[r2SCAN+rVV10] CsNaTe (cesium sodium telluride) in No. 129, temperature: 300 K: lattice thermal conductivity within one 100 nm grain (a) = 1.1 W/(m K), lattice thermal conductivity within one 100 nm grain (b) = 1.1 W/(m K), lattice thermal conductivity within one 100 nm grain (c) = 0.62 W/(m K)
[r2SCAN+rVV10] Bi2OS2 in No. 129, temperature: 300 K: median speed (heat carriers along the best direction) = 1.8 km/s, median lifetime (heat carriers along the best direction) = 3.8 ps
[r²SCAN] Rb2Pd3S4 (rubidium palladium sulfide) in No. 70: strongest infrared line = 293 cm-1, strongest infrared line's intensity = 158 km/mol, total infrared intensity = 635 km/mol, highest polar longitudinal frequency = 312 cm-1
[r2SCAN+rVV10] Ga2SiTe in No. 122, temperature: 300 K: frequency below which heat is carried (50%) = 42 cm-1, frequency below which heat is carried (90%) = 103 cm-1
[r2SCAN+SOC] OsSbSe in No. 14, hole-type charge carriers (remark: The undoped crystal's own electrons and holes change the coefficient by 10 μV/K or more up to 10¹⁸ per cm³ at 900 K, and the second set's often at heavier doping and lower temperature too. Those values hang on the gap, and on giving electrons and holes the same relaxation time. r2SCAN usually makes a gap too narrow. HSE06 gives these bands a gap of 1.63 eV): Seebeck coefficient at 300 K (doping 1e+18 per cm³) = 628 μV/K, Seebeck coefficient at 300 K (doping 1e+19 per cm³) = 432 μV/K, Seebeck coefficient at 300 K (doping 1e+20 per cm³) = 252 μV/K, Seebeck coefficient at 300 K (doping 1e+21 per cm³) = 100 μV/K
[r2SCAN+rVV10] KPdPS4 in No. 136: highest phonon frequency = 609 cm-1, mean phonon frequency = 238 cm-1, Debye temperature of the mean phonon frequency = 457 K, widest phonon gap = 120 cm-1, zero point energy = 44.3 meV/atom, isochoric specific heat at 298 K = 0.497 J/(g K)
[r2SCAN+rVV10] CdInSbSe in R3m (remark: without LO-TO splitting): highest zone-center phonon = 190 cm⁻¹
[HSE06+SOC] CaIr2B2 in Fddd, electrons: Seebeck coefficient at 600 K (doping 1e+18 per cm³) = 13 μV/K, Seebeck coefficient at 600 K (doping 1e+19 per cm³) = 13 μV/K, Seebeck coefficient at 600 K (doping 1e+20 per cm³) = 12 μV/K, Seebeck coefficient at 600 K (doping 1e+21 per cm³) = 2 μV/K
[r2SCAN+SOC] Li2BaSi in Pmmn, holes (remark: The undoped crystal's own electrons and holes change the coefficient by 10 μV/K or more up to 10²⁰ per cm³ at 300 K, up to 10²⁰ at 600 K and up to 10²⁰ at 900 K, and the second set's often at heavier doping and lower temperature too. Those values hang on the overlap, and on giving electrons and holes the same relaxation time. r2SCAN can close a real gap. HSE06 gives these bands no gap): Seebeck coefficient at 600 K (doping 1e+18 per cm³) = 14 μV/K, Seebeck coefficient at 600 K (doping 1e+19 per cm³) = 15 μV/K, Seebeck coefficient at 600 K (doping 1e+20 per cm³) = 31 μV/K, Seebeck coefficient at 600 K (doping 1e+21 per cm³) = 37 μV/K
[r2SCAN and r2SCAN+rVV10] Mg2SnSe4 (magnesium tin selenide) in No. 62: highest polar longitudinal frequency = 321 cm-1
[r²SCAN] Mg2CdZn2S5 (magnesium cadmium zinc sulfide) in No. 119, temperature: 600 K: cubic forces at classical thermal displacements percent of harmonic = 30, four phonon percent of heat carrying phonons scattering = 21, tunnelling percent of conductivity = 5
[r2SCAN+rVV10] InGa7Sb8 (indium gallium antimonide) in No. 216, temperature: 300 K: lattice thermal conductivity = 21 W/(m K), isotopically pure lattice thermal conductivity = 21 W/(m K), lattice thermal conductivity in 100 nm grains = 7.0 W/(m K), lattice thermal diffusivity = 15 mm²/s, isochoric heat capacity = 1.35 MJ/(m³ K), heat capacity weighted anharmonic linewidth percent of frequency = 0.53; vs experimental value: Ga0.875In0.125Sb (alloy, F-43m): thermal conductivity = 0.08 W/(cm K) (polycrystal, 300 K)